Simulation summary

FeV3O8 (P1) / r²SCAN+U (remark: without LO-TO splitting) / highest zone-center phonon: 806 cm-1
Ta2Nb6B (Cmcm) / r²SCAN / magnetic moment: 0.00 μB/atom
ordered CuBTe0.25Se1.75(10-1) surface (P1) / r²SCAN (remark: perhaps lowered by a distortion) / surface energy: 0.37 J/m2
PtGa4 (Im-3m) / r²SCAN / volume: 19.6 Å³/atom
BeW6O12 (P1) / r²SCAN / shear modulus: 78 GPa / Young's modulus: 196 GPa
CsAsO3 (P-42_1c) / DD-r²SCANH with spin-orbit coupling / calculated band gap: 7.77 eV
CdP2 (I4_122) / r²SCANh / magnetic moment: 0.00 μB/atom
ordered BeGe0.5Si0.5N2 (I-4) / r²SCAN / density: 4.15 g/cm³ / cohesive energy: 5.49 eV/atom
CsRbTlAsTe3 (P2_13) / r²SCAN+rVV10 / formation energy: -0.69 eV/atom
Ag3Au3Ge10P12(01-12) surface (R3m) / r²SCAN (remark: may be polar) / surface energy: 0.85 J/m2
MnOsAl3 (P4/mmm) / r²SCAN, with independent particles / film's extinction coefficient k at 193 nm: 2.50 / film's refractive index n at 193 nm: 2.19 / thickness for an optical density of 3 at 193 nm: 42 nm
Ag2CdGeTe4 (Pc) / derived from AMSET without the carriers' screening of phonons (r²SCAN's bands fitted to HSE06's, with spin-orbit coupling), and from the phonons' Boltzmann equation (r²SCAN) / peak figure of merit with holes at 900 K for the lattice scaled from 300 K: 2.20
Sb4TeSe5 (P21/m) / r²SCAN+rVV10 / shear modulus: 12 GPa / Young's modulus: 31 GPa
Co2Ni6Zn (Immm) / r²SCAN / largest atomic moment: 2.00 μB / magnetisation: 0.87 T / size of the spin polarisation at Fermi level: 55 % / lead of parallel spins over the best other order: 25 meV per magnetic atom
ScHS (P4_2mc) / r²SCAN / electron-phonon coupling λ with 0.1 holes per atom in r2SCAN: 0.68 / logarithmic mean energy of the phonons that couple with 0.1 holes per atom in r2SCAN: 32.3 meV / superconducting temperature by anisotropic theory with 0.1 holes per atom in r2SCAN: 11.4 K / superconducting temperature with 0.1 holes per atom in r2SCAN: 11.3 K
KNaTa2O6 (R3) / r²SCAN+rVV10 / magnetic moment: 0.00 μB/atom
SrNiC2 (P41) / r²SCAN / bulk modulus: 111 GPa
LiSbO3 (Pnna) / HSE06 / calculated band gap: 4.28 eV
Cd2AsI (I-42d), carriers: holes / a thermal average over PBEsol's bands (fitted to HSE06's, with spin-orbit coupling) / holes' conductivity mass on HSE06's bands: 0.691 mₑ
ScInTe3 (Cmc21), (010) surface / r²SCAN+rVV10 / ionization potential: 5.46 eV
ordered Hf0.5Ti0.5B2 (P6/mmm) / r²SCAN / bulk modulus: 257 GPa
CaAgBiTe3 (R3m) / r²SCAN+rVV10 / shear modulus: 14 GPa / Young's modulus: 38 GPa
AgAu3O6 (P1) / r²SCAN / magnetic moment: 0.00 μB/atom
Fe2Ga3N5 (Imm2) / r²SCAN / magnetic moment: 0.00 μB/atom